First-principles data

Within r²SCAN+rVV10 with HSE06 band edges, La (111) on a MgCO<sub>3</sub> (10−14) (calcite type) substrate is found to have an electron barrier of 1.42 eV.
Within r²SCAN+rVV10 with HSE06 band edges, Al (111) on a LaOCl (001) (matlockite type) substrate is found to have an electron barrier of 1.61 eV.
Within r²SCAN with HSE06 band edges, AlGaN<sub>2</sub> (0001) with a MoIr<sub>3</sub> overlayer (remark: this method failed its lab check) is found to have an electron barrier of 2.31 eV and a hole barrier of 1.87 eV.
SiGe (110) with a VPt overlayer was studied in r²SCAN with HSE06 band edges (remark: this method failed its lab check), where its electron barrier equals 0.80 eV and its hole barrier equals 0.23 eV.